Simulation summary

Task: estimate the r2SCAN+rVV10 result for NaPb₂LaS₄ (sodium lead lanthanum sulfide) (#139).
Answer: rms vibrational amplitude of sodium along a single axis at T = 298 K 0.143 Å, rms vibrational amplitude of lead along a single axis at T = 298 K 0.109 Å, rms vibrational amplitude of lanthanum along a single axis at T = 298 K 0.094 Å and rms vibrational amplitude of sulfur along a single axis at T = 298 K 0.106 Å

Q: What does r2SCAN give for Rh₃Pt intermetallic (#12)?
A: The EFG Vzz (Pt) is -1.71 ×10²¹ V/m² and the ηQ(Pt) is 0.25.

Q: What does HSE06+SOC give for Sb2TeSe2 (R-3m)?
A: The undoped thermopower at 600 K with ∇T along a is -158 uV/K, the undoped thermopower at 900 K with ∇T along a is -96 uV/K, the undoped c-axis Seebeck coefficient at 300 K is 301 uV/K, the undoped c-axis Seebeck coefficient at 600 K is 204 uV/K and the undoped c-axis Seebeck coefficient at 900 K is 134 uV/K.

Task: estimate the r2SCAN+SOC result for Ca₂CdAs₂ (calcium cadmium arsenide) (#36).
Answer: carrier concentration n = p in the undoped material at 600 K 5.7e+13 cm⁻³

Q: What does HSE06+SOC give for Zn4InAs3 (R-3m)?
A: The undoped thermopower at 300 K with ∇T along a is -8 uV/K.

Q: What does r2SCAN give for Ag4Au2In3 (P-1)?
A: The EFG Vzz (Au) is -4.16 ×10²¹ V/m², the ηQ(Au) is 0.34, the Au NQCC (absolute value) is 55.0 MHz and the frequency of the uppermost Au NQR line is 28.0 MHz.

Q: What does r2SCAN give for La₂Pd₄Sn₃Si (lanthanum palladium tin silicide) (#115) (remark: metallic, and in good metals electrons carry most of the heat)?
A: The B/G is 6.09, the vt is 1.44 km/s, the average elastic wave velocity vm is 1.63 km/s, the θD is 174 K and the minimum lattice thermal conductivity is 0.49 W/(m K).

Task: estimate the HSE06+SOC result for electrons in Sc₂Ba₃O₅F₂ (#139).
Answer: Seebeck coefficient S at T = 600 K and doping concentration 1e+18 cm⁻³ -586 uV/K, Seebeck coefficient S at T = 600 K and doping concentration 1e+19 cm⁻³ -389 uV/K, Seebeck coefficient S at T = 600 K and doping concentration 1e+20 cm⁻³ -208 uV/K and Seebeck coefficient S at T = 600 K and doping concentration 1e+21 cm⁻³ -109 uV/K

Task: estimate the r2SCAN+U result for VZrSi₂O₇ (#5).
Answer: vibrational entropy at 50 K 7 J/(mol K)

Q: What does r2SCAN give for RhTiRuSe4 (Cm)?
A: The Curie temperature (Tc) is 23 K, the mean-field estimate of the ordering temperature is 30 K and the Weiss temperature is 30 K.

Q: What does r2SCAN with HSE06 band edges give for C on O's site in alpha-NbO2 (I41/a) (site 16f at 0.01 0.37 0.99, in the growth that favours it most) (remark: further charges may be stable; The perfect crystal gains by a distortion that a defect or a carrier set off in another calculation, so it is probably unstable at 0 K, and these numbers are for the undistorted form)?
A: The defect formation energy at the valence band maximum (q = 0) is 2.13 eV, the defect formation energy at the valence band maximum (q = -1) is 3.14 eV and the defect formation energy at the valence band maximum (q = -2) is 4.21 eV.

Task: estimate the r2SCAN result for Fe₂LaGeN (#63).
Answer: EFG Vzz (Fe) -1.96 ×10²¹ V/m² and ηQ(Fe) 0.06

Q: What does r2SCAN+rVV10 give for the 197Au Mössbauer spectrum of FrAuH2 (R-3m)?
A: The Au quadrupole splitting is -10.86 mm/s, the EFG Vzz (Au) is -102 ×10²¹ V/m² and the ηQ(Au) is 0.00.

Q: What does r2SCAN give for Fe₃Pd₃Pt₂ intermetallic (#47)?
A: The EFG Vzz (Pt) is -5.79 ×10²¹ V/m² and the ηQ(Pt) is 0.87.

Task: estimate the r2SCAN with HSE06 band edges result for substitutional Mo on the As site in PbAs₂O₆ (#162).
Answer: unpaired-spin count for q = -1 2

Q: What does evGW0 give for n = 2 Ruddlesden–Popper Ti₂Sr₃O₇ (r2SCAN-optimized structure)?
A: The calculated smallest direct gap is 4.39 eV.

Task: estimate the r2SCAN+SOC result for BaCo2Ge2 (I4/mmm).
Answer: MCA constant 0.33 MJ/m³ and magneto-crystalline anisotropy energy E_MCA 0.10 meV per magnetic atom

Q: What does r2SCAN+SOC give for MgVO₅P (#2)?
A: The MCA constant is 0.096 MJ/m³, the magneto-crystalline anisotropy energy E_MCA is 0.053 meV per magnetic atom, the anisotropy field Ba is 0.92 T, the hardness parameter κ is 1.33 and the theoretical maximum energy product is 14 kJ/m³.

Task: estimate the r2SCAN+SOC result for MnCoRuGa intermetallic (#216).
Answer: MCA constant 1.33 MJ/m³ and magneto-crystalline anisotropy energy E_MCA 0.21 meV per magnetic atom

Task: estimate the r2SCAN result for a film of TiₓHf₁₋ₓO₂ (x = 0.9) on MoS₂ monolayer (remark: a learned potential made the glass; this method failed its lab check).
Answer: density of the dielectric 3.774 g/cc and optical permittivity of the dielectric 4.511

Q: What does r2SCAN+U give for Mg₂FeIrO₆ (magnesium iron iridium oxide) (#146)?
A: The rms vibrational amplitude of magnesium along a single axis at T = 298 K is 0.072 Å, the rms vibrational amplitude of iron along a single axis at T = 298 K is 0.065 Å, the rms vibrational amplitude of iridium along a single axis at T = 298 K is 0.051 Å and the rms vibrational amplitude of oxygen along a single axis at T = 298 K is 0.072 Å.

Task: estimate the r2SCAN result for the 193Ir Mössbauer spectrum of Sc₃Zr₃IrTe₂ (scandium zirconium iridium telluride) (#189).
Answer: Ir quadrupole splitting 5.88 mm/s, EFG Vzz (Ir) 38.1 ×10²¹ V/m² and ηQ(Ir) 0.00

Q: What does r2SCAN give for MnCo intermetallic (#221)?
A: The centre of gravity of the occupied Mn 3d states with respect to the Fermi energy is -2.13 eV.

Q: What does r2SCAN+SOC give for ZrCo2Ga3 (P6/mmm)?
A: The orbital magnetic moment of zirconium with spins along c is -0.001 μ_B, the orbital magnetic moment of cobalt with spins along c is 0.042 μ_B and the m_orb(Zr) for M ∥ b is 0.007 μ_B.

Task: estimate the r2SCAN with HSE06 band edges result for substitutional Mg on the Sc site in Sr₃Sc₂O₆ (strontium scandium oxide) (#139) (growth conditions most conducive to defect formation).
Answer: defect formation energy at the valence band maximum (q = 0) 1.09 eV

Task: estimate the HSE06+SOC result for electrons in Ge₂As₂Se₅ (#164).
Answer: highest power factor normalised by the relaxation time at 300 K 19 ×10¹⁰ W/(m K² s) and highest power factor normalised by the relaxation time at 600 K 60 ×10¹⁰ W/(m K² s)

Task: estimate the r2SCAN+rVV10 with HSE06 band edges result for NbP (001) (I4₁md)/Cu₂MgSiSe₄ (110) (Pmn2₁) (remark: this method failed a lab check: a barrier's change between two metals on one substrate).
Answer: n-SBH 1.22 eV and p-SBH 0.90 eV

Task: estimate the r2SCAN result for the 193Ir Mössbauer spectrum of La₂RhIr intermetallic (#11).
Answer: Ir quadrupole splitting 3.06 mm/s, EFG Vzz (Ir) 18.8 ×10²¹ V/m² and ηQ(Ir) 0.58

Task: estimate the r2SCAN+rVV10 with HSE06 band edges result for PbI₂ monolayer contacted by Td-WTe₂ (remark: this method failed a lab check: a barrier's change between two contacts, against spectra).
Answer: n-SBH 0.291 eV

Task: estimate the r2SCAN result for Ti₄AuZnN₂ (titanium gold zinc nitride) (#187).
Answer: EFG Vzz (Au) -38.6 ×10²¹ V/m², ηQ(Au) 0.00, Au NQCC (absolute value) 511 MHz and frequency of the uppermost Au NQR line 255 MHz

Task: estimate the r2SCAN with HSE06 band edges result for substitutional Y on the Ba site in BaNiO₂ (barium nickel oxide) (#63) (growth conditions most conducive to defect formation) (remark: further charges may be stable).
Answer: formation energy (EF = Eg/2) 1.93 eV

Task: estimate the r2SCAN+SOC result for ZrMn4B2 (Cmmm).
Answer: MCA constant 0.13 MJ/m³ and magneto-crystalline anisotropy energy E_MCA 0.017 meV per magnetic atom